Calculated properties

We ran r2SCAN+rVV10 on CaAgBi (No. 194) (remark: has imaginary modes; may be too low, without LO-TO splitting) and found that its highest phonon frequency ω_max is 207 cm^-1.